Crystal & Space group & Theory & E$_{form}$ [eV atom⁻¹] \\
\hline
orthorhombic O$_5$Sr$_2$Zn$_3$ & Immm, No. 71 & r2SCAN meta-GGA & -2.10 \\